At the LAK on r²SCAN geometries level, an O atom (bonded to 3 In and 1 Ga; 3.01 Å from the defect) at an O vacancy (charge 0; the missing O was bonded to 2 Ga and 1 Zn; nearest metals Ga at 2.3 Å, Zn at 2.7 Å, Ga at 3.1 Å, Ga at 3.2 Å and Zn at 3.5 Å) in amorphous InGaZnO4 (remark: such values missed their lab check; a learned potential made the glass; includes a lasting rearrangement of the glass) shows a quadrupole coupling C_Q of ¹⁷O of 2.34 MHz.
At the HSE06 on r²SCAN geometries level, an O atom (bonded to 2 In, 1 Ga and 1 Zn at 1.88 to 2.31 Å) in amorphous In-Ga-Zn-O (In:Ga:Zn = 4:2:3) (defect-free, quenched sample 3) (remark: such values missed their lab check; a learned potential made the glass) shows a quadrupole coupling C_Q of ¹⁷O of 2.57 MHz.